At the HSE06 hybrid DFT level, a W_Hf center in ferroelectric orthorhombic HfO2 (charge -3, spin 1/2, about C1 symmetry, nucleus: W with 5 O at 2.03 to 2.32 Å and 1 Hf at 2.92 Å, part of the defect and with the most spin) (remark: transition-metal guests' couplings missed their lab check; the electron may be partly the host's own; the orbital term is left out, and may be large; the isotropic part lacks core polarization; in a test radical the isotropic part was over 25% off the all-electron value) shows an axial ¹⁸³W hyperfine coupling b (A∥ = a + 2b) of -24.1 MHz.
According to r²SCAN on HSE06 geometries, a Sc_Hf-W_Hf pair in ZrHfO4 in No. 7 (polar orthorhombic phase, Hf and Zr in alternate (001) planes, charge 0, spin 1/2, about C1 symmetry, nucleus: W with 7 O at 1.94 to 2.23 Å, part of the defect and with the most spin) (remark: transition-metal guests' couplings missed their lab check; the orbital term is left out, and may be large; the isotropic part lacks core polarization; in a test radical the isotropic part was over 25% off the all-electron value) has an axial ¹⁸³W hyperfine coupling b (A∥ = a + 2b) of -30.9 MHz.